DFT results

Within r2SCAN meta-GGA, the magnesium titanium oxide MgTi$_{3}$O$_{5}$ [Cm] is found to have a mass density of 4.55 g/cm^3, a ΔE vs. competing phases of 55 meV atom⁻¹, a cohesive energy (E$_{coh}$) of 6.32 eV per atom and a density of states at the Fermi level of 0.23 per eV per atom.

the cadmium gallium chromium oxide Cd$_{2}$Ga$_{3}$CrO$_{8}$ [R$\bar{3}$m] was studied in r2SCAN+U, where its mass density equals 6.37 g/cm^3 and its ΔE vs. competing phases equals 0 meV atom⁻¹.

the manganese palladium chloride MnPdCl$_{6}$ [P$\bar{3}$1c] was studied in r2SCAN+U+rVV10, where its calculated E$_{gap}$ equals 0.97 eV.

Within DFT (PBE), TaRuSi [Pnma] is found to have a ΔH$_{f}$ of -0.66 eV per atom.

Within r2SCAN+rVV10, the thallium gold fluoride TlAuF$_{4}$ [I4/mcm] is found to have a mean atomic volume of 17.6 Å³ per atom.

NaLiCO3 [P1] was studied in HSE06 hybrid DFT, where its calculated E$_{gap}$ equals 6.65 eV.

Within PBEsol+DMFT at 600 K, Mn$_{3}$O$_{4}$ (manganomanganic oxide) [Cmcm] (double counting: following, kelvin: 600) is found to have a magnetic-ion contribution to the states at the poorer edge of the DMFT gap (0 if there is no gap or a wide band sets it) of 67 % and an average long-lived magnetic moment of the Mn atoms from DMFT of 4.2 μ_B.

the thallium copper iron selenide Tl$_{2}$Cu$_{3}$FeSe$_{4}$ [P4$_{2}$/mcm] was studied in r2SCAN+rVV10, where its mean atomic volume equals 21.2 Å³ per atom.

Ni$_{3}$Al$_{7}$ intermetallic [Im$\bar{3}$m] was studied in PBEsol, quasi-harmonic to first order, where its direction-averaged linear CTE at room temperature from PBEsol equals 10.6 ×10⁻⁶ K⁻¹, its average linear thermal expansion coefficient from 300 to 1000 K calculated with PBEsol equals 11.7 ×10⁻⁶ K⁻¹ and its average Grüneisen parameter at room temperature (PBEsol) equals 1.49.

Within HSE06 hybrid DFT, GeP$_{2}$H$_{2}$ [Fdd2] is found to have a calculated E$_{gap}$ of 2.28 eV.

the thallium lanthanum telluride TlLaTe$_{2}$ [R3m] was studied in r2SCAN meta-GGA, where its mean atomic volume equals 38.9 Å³ per atom.

Within r2SCAN meta-GGA, the rubidium manganese sulfide Rb$_{2}$Mn$_{3}$S$_{4}$ [Cm] is found to have a mean atomic volume of 24.2 Å³ per atom.